DFT results

Formula; Symmetry; Case; Method; Result
Al2AsP; P-4m2; -1.5% uniaxial strain along [001]; PBE+D3(BJ); total (electronic + ionic) dielectric constant 11
AuCu3-type YIn₃; Pm3̄m; -; DFT-r2SCAN; "N(E) within ~0.2 eV of EF 0.420 states/eV per atom; mean Fermi velocity ⟨vF⟩ 7.581 10⁵ m/s"